First-principles data

| Formula | Symmetry | System | Method | Remark | Result |
|---|---|---|---|---|---|
| Cs2WClBr5 | I4mm | neutral antisite W on the Br sublattice (site 1 of 2), simulation box of 36 atoms | DFT-PBEsol | - | near-Fermi-level density of states (DOS, window half-width ≈ 0.4 eV) 0.699 states/eV per atom |
| rock-salt InSe | Fm-3m | Sc substituting for In, 6.25% Sc | DFT (r2SCAN) | doubtful: the k-mesh, or the interpolation on it, may be too coarse | near-Fermi-level density of states (DOS, window half-width ≈ 0.4 eV) 0.404 states/eV per atom |
| (100) orthorhombic BaH₂TeO₂F₄ surface | Pmn2₁, #31 | film 4.1 angstroms in thickness | r2SCAN+D3(BJ)-ATM | - | E_surf 0.31 J m⁻² |
| trigonal HfTa₅C₆ | P3̄m1, #164 | W_Hf, 1/4 substitution | r2SCAN+SOC | - | near-Fermi-level density of states (DOS, window half-width ≈ 0.4 eV) 0.289 states/eV per atom |
| Cr2Ta2C3 | C2/m | (001) surface, 9.7 Å film | HISS | doubtful | work function 3.91 eV |
| orthorhombic V₃CrAl₅ | Imm2, #44 | - | DFT (r2SCAN) | doubtful | bulk modulus K 105 GPa |
| tetragonal Sr₂Ca₂Bi₂S | I4/mmm, #139 | - | DFT-PBEsol | doubtful | effective mass of electrons 0.22 m_e |
| monoclinic BeGePAs | Cc, #9 | Sb_P, 1/8 substitution | rev-vdW-DF2 | doubtful: it includes the strain energy of another functional's geometry | energy of substitution 1.09 eV |
| triclinic Sn₄GeSi₇ | P1, #1 | Bi_Sn (site 2 of 4), 1/12 substitution | hybrid DFT (HSE06) | - | near-Fermi-level density of states (DOS, window half-width ≈ 0.4 eV) 0.124 states/eV per atom |
| D019 WIr3 | P63/mmc | Rh substituting for Ir, 1 in 18 | DFT (r2SCAN) | - | lattice parameter a 5.507 Å; cell length c 4.394 Å; average distance from the dopant site to its 12 nearest neighbors 2.732 Å; volumetric strain based on volume per atom -0.153 % |
| Ti3FeN | Cmcm | (110) surface, 11.4 Å film | PET-OMat-S (machine-learned potential) | - | E_surf 2.13 J m⁻² |
| monoclinic Cd₄SeTe₃ | Pc, #7 | Bi_Te (site 2 of 3), 1/12 substitution | BLYP | doubtful: it includes the strain energy of another functional's geometry | energy of substitution 1.72 eV |
| monoclinic Pd₈SbP₂ | C2/m, #12 | - | HSEsol | - | calculated VBM–CBM gap 0.00 eV |
| tetragonal BaAuAl₆ | P4/mmm, #123 | neutral V_Al (9-fold site), 32 atoms per supercell | WC | - | near-Fermi-level density of states (DOS, window half-width ≈ 0.4 eV) 0.296 states/eV per atom |
| monoclinic TiSi₇C₈ | Cm, #8 | neutral V_C (site 1 of 8), 32 atoms per supercell, pure elements as reference | vdW-DF-cx | doubtful: it includes the strain energy of another functional's geometry | ΔEf 3.93 eV |
| Mg2HgZnS4 | P3m1 | - | HSEsol | - | calculated VBM–CBM gap 2.03 eV |
| orthorhombic TaFeCo₂As₂ | Pmc2₁, #26 | - | DFT (r2SCAN) | - | near-Fermi-level density of states (DOS, window half-width ≈ 0.4 eV) 0.480 states/eV per atom; spin polarisation of the electronic states near the Fermi level -25.44 %; maximum site-projected spin moment 3.027 μ_B |
| tetragonal Cu₈SiGe₃ | I4mm, #107 | - | hybrid DFT (HSE06) | - | near-Fermi-level density of states (DOS, window half-width ≈ 0.4 eV) 0.254 states/eV per atom |
| (010) monoclinic Gd₂Si₂O₇ surface | P2₁/c, #14 | film 16.5 angstroms in thickness | hybrid DFT (HSE06) | - | ionization energy 7.24 eV |
| (100) tetragonal Sr₂ScO₃F surface | P4/nmm, #129 | film 8.0 angstroms in thickness | hybrid DFT (HSE06) | - | mean nearest-neighbour distance 2.172 Å; extent of the slab's atomic coordinates along the surface normal 6.591 Å; minimum distance between any two atoms 1.930 Å |
| (100) tetragonal Ba₂Y₂Ge₂O surface | I4/mmm, #139 | film 11.6 angstroms in thickness | DFT-PBEsol | - | work function 2.84 eV |
| MgZrTiO5 | Cmc21 | N substituting for O (site 5 of 5), 3.33% N | hybrid DFT (HSE06) | doubtful: the cells may be in different spin or electronic states, so their differences needn't come from the stated change | lattice parameter a 3.801 Å; length of lattice vector b 10.07 Å; cell length c 10.35 Å; average distance from the dopant site to its 3 nearest neighbors 2.078 Å; volumetric strain based on volume per atom 0.640 % |
| (010) orthorhombic YbPtGe surface | Pnma, #62 | film 6.5 angstroms in thickness | hybrid DFT (HSE06) | - | near-Fermi-level density of states (DOS, window half-width ≈ 0.2 eV) 0.601 states/eV per atom |
| GaAl4N5 | I-4 | (100) surface, 7.0 Å film | rev-vdW-DF2 | - | ionization energy 5.90 eV |